DFT results

With HSE, we obtain for CdPb$_{4}$Te$_{5}$ (I4/mmm, No. 139) ((001)-plane biaxial strain: +1%) a strain along the (001) plane normal of -0.185 %.

Calculations on BiMgRbCl$_{6}$ (P312, No. 149) (at 4.5 GPa) with MACE-MPA-0 (machine-learned potential) yield a volume per atom of 27.4 Å³/atom.

Calculations on HgCa$_{2}$O$_{2}$I$_{2}$ (C2/m, No. 12) with PBEsol+D3(BJ) yield a volume per atom of 22.2 Å³/atom.

Calculations on ZnTi$_{5}$Ge$_{2}$ (I4/mmm, No. 139) with SevenNet-0 (machine-learned potential) yield a volume per atom of 15.8 Å³/atom.